First-principles data

We ran r2SCAN on a pair of carbon and oxygen interstitials in Co [Fm-3m] (108-site supercell, pair separation 3.70 Å, 1 common host neighbor, C coordinated by 6 Co and O by 6 Co) and found that its μ(C) is 0.13 μ_B and its μ(O) is 0.18 μ_B.